Calculations on niobium replacing vanadium in distrontium divanadate (No. 12) (substituted fraction x = 1/6) with r²SCAN (remark: doubtful: two programs disagree under PBEsol) yield a substitution energy of -0.50 eV.
Calculations on arsenic replacing sulfur in Ag3SbS2Se2 (No. 5) (substituted fraction x = 1/8) with PET-MAD-S 1.6+D3(BJ) (machine-learned potential) yield a substitution energy of 1.34 eV.